Simulation summary

RPBE run on diffusion of the pair of substitutional W and a vacancy on Ta sites along the (11-21) twin boundary in WC-type TaN (remark: not checked against measurements; not relaxed in its magnetic state) finished: E_segr vs the same defect in bulk TaN (<0 = bound) = -0.99 eV